Formula & Space group & Functional & Magnetic moment [μB per atom] \\
\hline
Pu2SOF2 & P-4m2, tetragonal & HSE & 1.67 \\